Calculated properties

We ran DFT (PBEsol) on SiO2 (I-4m2) (+1.5% biaxial strain in the (100) plane, other dimensions held) and found that its direction-averaged in-plane stress σ_ip (positive for tension) is 2.323 GPa.